At the rev-vdW-DF2 level, the reaction RuO(tmm)* → Ru(tmm)* + O* on Ru(10-11) (tmm: trimethylenemethane) (remark: this method puts whole depositions too far uphill) shows a reaction energy relative to isolated adsorbed species, without coadsorbate interactions of -0.12 eV.
According to RPBE//rev-vdW-DF2, the surface reaction AlCl* ⟶ Al* + Cl* on the Al/Sc-terminated Al3Sc(111) slab (remark: this method puts whole depositions too far uphill) has a reaction energy relative to isolated adsorbed species, without coadsorbate interactions of 0.24 eV.
At the rev-vdW-DF2//r2SCAN+rVV10 level, the reaction Ru(tmm)(CO)3 → Ru(tmm)(CO)2* + CO* (Ru(tmm)(CO)3 = tricarbonyl(trimethylenemethane)ruthenium) at a full inhibitor layer of acetylacetone (enol) (bound by Hacac → C5H7O2* + ½ H2; 2.7 per nm²) on bare Cu(111) (1.48 nm² cell) (remark: not checked against measurements; the inhibitors move aside, over an unknown barrier) shows a ΔE, separated reactants → adsorbed products of -0.25 eV.
According to optB88-vdW//rev-vdW-DF2, dissociation of adsorbed SiClF3 into SiF3* and Cl* on Si-terminated t-MoSi2(112) (tetragonal) (remark: not checked against measurements) has a reaction energy relative to isolated adsorbed species, without coadsorbate interactions of -1.21 eV.
According to rev-vdW-DF2//r2SCAN+rVV10, the reaction iPrOH → OiPr* + H* (by O-H scission, with the H going to the surface's N; iPrOH = isopropanol) on bare TiN(100) surface (1.16 nm² periodic slab model) (remark: not checked against measurements; its electronic state is in doubt) has a ΔE, separated reactants → adsorbed products of -0.68 eV.
At the optB88-vdW//r2SCAN+rVV10 level, the reaction [C2H3O2]* + Mo(C6H6)2 → [C2H3O2]Mo(C6H6)* + C6H6 at a full inhibitor layer of acetic acid (bound by AcOH + NH2* → C2H3O2* + NH3; 4.3 per nm²), less one molecule per cell, on amorphous Si3N4, surface groups: 4.3 NH2/nm² + 4.3 NH/nm² (1.16 nm² periodic slab model) (remark: not checked against measurements; a structure isn't fully relaxed; its edge-sharing tetrahedra may be unusually reactive; one patch of a glass that a learned potential made; the separated products may be too high; the slab has a lower form) shows a ΔE, separated reactants → separated products of -0.33 eV.
According to optB88-vdW//rev-vdW-DF2, H loss from CH3C(CH2)CH2* to give CH3C(CH)CH2* and H* on the N-terminated (10-11) facet of epsilon-TaN (remark: not checked against measurements) has a reaction energy relative to isolated adsorbed species, without coadsorbate interactions of -0.70 eV.
At the rev-vdW-DF2//r2SCAN+rVV10 level, the etch step *NbF4 + *F → NbF5(g) (the Nb is an adatom, and takes F from the terrace) on F-covered Nb(110) (3.3 F atoms per nm² on the terrace) (in-plane supercell area: 1.23 nm2) (remark: not checked against measurements) shows an E_rxn to the isolated products of 3.38 eV, a ΔE_r for forming the adsorbed products, before they desorb of 0.73 eV and a desorption energy of the gaseous reaction product of 2.65 eV.
According to optB88-vdW//rev-vdW-DF2, AlF3* → AlF2* + F* on Al/Ni-terminated NiAl(110) (remark: this method puts whole depositions too far uphill) has a reaction energy relative to isolated adsorbed species, without coadsorbate interactions of 0.72 eV.
At the RPBE//r2SCAN+rVV10 level, the reaction SnH3* → SnH* + H2(g) (elimination from an adsorbed fragment; the group's H leaves with one of its own H atoms) at the two atoms of one dimer (Ge-SnH3 and Ge-H) on otherwise H-terminated Si(001)-(2×1) (2.36 nm² simulation cell) (remark: not checked against measurements; the surface rearranged as it relaxed) shows a reaction energy ΔE_r to the isolated products of 0.50 eV, a reaction energy, final state = products on the surface before desorption of 0.52 eV and an energy cost of desorbing the gaseous product from the surface of -0.02 eV.
At the optB88-vdW//r2SCAN+rVV10 level, the reaction O-H* + Ru(acac)2(CO)2 → O-Ru(acac)(CO)2* + Hacac (Ru(acac)2(CO)2 = bis(acetylacetonato)dicarbonylruthenium) on model native oxide of W: a-WO3, 4.1 OH nm⁻² (1.46 nm² periodic slab model) (remark: not checked against measurements; one patch of a glass that a learned potential made) shows a ΔE, separated reactants → adsorbed products of -1.12 eV, a ΔE, separated reactants → separated products of -0.16 eV and a reaction energy for desorption of the gaseous product of 0.97 eV.
At the r2SCAN+rVV10//rev-vdW-DF2 level, the reaction O2* → 2 O* on Al-terminated RuAl(100) precovered with 16.7 O per nm² (periodic surface cell of 1.07 square nanometres) (remark: not checked against measurements; the surface itself rearranges; the layer rearranges into a lower form than its reference; it may split as it lands; the layer has a lower arrangement that the search missed) shows a reaction energy relative to isolated adsorbed species, without coadsorbate interactions of -8.48 eV.
At the optB88-vdW//rev-vdW-DF2 level, the elementary step CH2COH* + * → CHCOH* + H* on Rh(111) (remark: not checked against measurements) shows a reaction energy relative to isolated adsorbed species, without coadsorbate interactions of -0.30 eV.
At the r2SCAN+rVV10 level, the reaction HfCl4 → HfCl3* + Cl* at a full inhibitor layer of (dimethylamino)trimethylsilane (bound by SiMe3(NMe2) → SiC5H14N* + ½ H2; 1.8 per nm²), less one molecule per cell, on Pt(111) (clean surface) (1.67 nm² periodic slab model) (remark: not checked against measurements) shows a ΔE, separated reactants → adsorbed products of -2.28 eV.
At the ωB97M-V//r2SCAN+rVV10 level, the reaction SiH3* → SiH* + H2(g) (elimination from an adsorbed fragment; the group's H leaves with one of its own H atoms) at two bonded surface atoms (Si-SiH3 and Si-H) on otherwise H-covered Si(110) (1.25 nm² cell) (remark: not checked against measurements) shows a reaction energy ΔE_r to the isolated products of 2.25 eV, a reaction energy, final state = products on the surface before desorption of 2.11 eV and an energy cost of desorbing the gaseous product from the surface of 0.14 eV.
According to RPBE//rev-vdW-DF2, the reaction CH3N(CH)CCH* → CH3NCCH* + CH* on Al/Co-terminated CoAl(110) (remark: not checked against measurements) has a reaction energy relative to isolated adsorbed species, without coadsorbate interactions of -0.07 eV.
At the r2SCAN+rVV10//rev-vdW-DF2 level, breakdown of Al(CH3)2F already adsorbed on Al/Ir-terminated IrAl(110) into Al(CH3)F* and CH3* (remark: this method puts whole depositions too far uphill) shows a reaction energy relative to isolated adsorbed species, without coadsorbate interactions of -0.13 eV.
According to optB88-vdW//rev-vdW-DF2, H atom transfer from adsorbed CH3NCCH2 to the Si-terminated CoSi2(111) surface, leaving CH2CNCH2* (remark: not checked against measurements) has a reaction energy relative to isolated adsorbed species, without coadsorbate interactions of 1.05 eV.
At the RPBE//r2SCAN+rVV10 level, the etch step *MoCl2 + *Cl → MoCl3(g) (the Mo is an adatom, and takes Cl from the terrace) on Cl-covered Mo(110) (3.6 Cl atoms per nm² on the terrace) (in-plane supercell area: 1.12 nm2) (remark: not checked against measurements) shows a reaction energy to the most stable adsorbed product state found of 1.09 eV.
At the r2SCAN+rVV10 level, the reaction O-Hf(NEt2)3* + H2O + H2O → O-Hf(NEt2)2(OH)* + HNEt2 + H2O (co-reactant's ligand exchange; following O-H* + Hf(NEt2)4 → O-Hf(NEt2)3* + HNEt2; the grafted Hf is bonded to one O and one OH of the surface) on α-cristobalite SiO2(101) with single silanols (one OH per surface Si) at 4.9 per nm² (1.63 nm² simulation cell) (remark: not checked against measurements; other bonds change too) shows an energy of reaction between isolated reactants and isolated products of -1.36 eV, an energy of the adsorbed products relative to the separated reactants, before desorption of -2.05 eV and a total E_des of the two product gases of 0.69 eV.
According to RPBE//rev-vdW-DF2, CCHCHCHCCHO* → CCHCHCHC* + HCO* on Ir(211) (remark: not checked against measurements) has a reaction energy relative to isolated adsorbed species, without coadsorbate interactions of -0.69 eV.
At the RPBE//rev-vdW-DF2 level, the reaction N(CH3)2* → CH3NCH2* + H* on Al/Rh-terminated RhAl(110) (remark: not checked against measurements) shows a reaction energy relative to isolated adsorbed species, without coadsorbate interactions of 0.06 eV.
According to RPBE//r2SCAN+rVV10, the ligand transfer F* + BCl3 → Cl* + BFCl2, which hands Cl to a top Al atom (originally bonded to 6 F; already with 2 Cl in place of as many F) on α-AlF3(01-12) at the hexacoordinated surface site (in-plane supercell area: 1.92 nm2) (remark: not checked against measurements; a state may be metastable) has a reaction energy with the surface in its lowest-energy configuration found, separated reactants to separated products of 0.51 eV.
According to optB88-vdW//rev-vdW-DF2, the fragmentation of surface-bound CNH2 into surface-bound NH2 and a carbon adatom on the (001) face of beta-Mo2N terminated by molybdenum and nitrogen (remark: not checked against measurements) has a reaction energy relative to isolated adsorbed species, without coadsorbate interactions of -0.92 eV.
According to ωB97M-V//r2SCAN+rVV10, the reaction O-H* + HfCp2Me2 → O-Hf(C5H5)Me2* + CpH (HfCp2Me2 = bis(cyclopentadienyl)dimethylhafnium) at a full inhibitor layer of (dimethylamino)trimethylsilane (bound by SiMe3(NMe2) + H* → SiC3H9* + C2H7N; 2.5 per nm²) on a-HfO2 (6.7 OH/nm²) (1.19 nm² periodic slab model) (remark: not checked against measurements; one patch of a glass that a learned potential made) has a ΔE, separated reactants → adsorbed products of 0.88 eV and a ΔE, separated reactants → separated products of 1.23 eV.
At the optB88-vdW//r2SCAN+rVV10 level, the reaction [C6H6N]* + MoCl5 → Cl* + [C6H6N]MoCl4 at a full inhibitor layer of aniline (bound by aniline + OH* → C6H6N* + H2O; 4.5 per nm²), less one molecule per cell, on a-Al2O3 (7.2 OH/nm²) (1.11 nm² periodic slab model) (remark: not checked against measurements; one patch of a glass that a learned potential made; the slab has a lower form) shows a ΔE, separated reactants → separated products of -0.40 eV.
At the r2SCAN+rVV10//rev-vdW-DF2 level, the elementary step HCHO* + * → HCO* + H* on Co(0001) (remark: not checked against measurements) shows a reaction energy relative to isolated adsorbed species, without coadsorbate interactions of -0.18 eV.
At the r2SCAN+rVV10 level, the reaction Ti-O + H2O → Ti-OH + H-O of one molecule with one Ti-O bond in amorphous SrTiO3 (at one 1.87 Å bond picked as typical, with the attacked Ti bonded to 4 O, and the leaving O to 2 Ti and 2 Sr at angles of 89°, 91° and 136° to the bond) (remark: this method missed its lab check on reaction energies; a learned potential made the glass; other bonds change too; the search is unsure in glasses with a metal) shows an energy of the product minus that of the free molecule plus the empty glass of -0.37 eV.
At the rev-vdW-DF2 level, the reaction BC* → B* + C* on Si-terminated MnP-type RhSi(011) (axes b < a < c) (remark: not checked against measurements) shows a reaction energy relative to isolated adsorbed species, without coadsorbate interactions of 1.08 eV.
At the rev-vdW-DF2//r2SCAN+rVV10 level, the reaction MoOF4 → MoF4* + O* (with further changes of bonds) on clean C54-TiSi2(001) surface (1.57 nm² periodic slab model) (remark: not checked against measurements; a structure isn't fully relaxed; other bonds change too; the slab has a lower form) shows a ΔE, separated reactants → adsorbed products of -4.33 eV.
At the r2SCAN+rVV10//rev-vdW-DF2 level, formation of cyclo[C(CCH3)CCHCHCH]* and H* from cyclo[C(CHCH3)CCHCHCH]* on the NiSi(111) facet with Ni/Si termination (remark: not checked against measurements) shows a reaction energy relative to isolated adsorbed species, without coadsorbate interactions of 0.21 eV.
According to optB88-vdW//rev-vdW-DF2, the reaction Ti(N(CH3)2)2Cl2* → Ti(CH3NCH2)(N(CH3)2)Cl2* + H* on Al-terminated Al3Ti(110) (remark: this method puts whole depositions too far uphill) has a reaction energy relative to isolated adsorbed species, without coadsorbate interactions of 0.50 eV.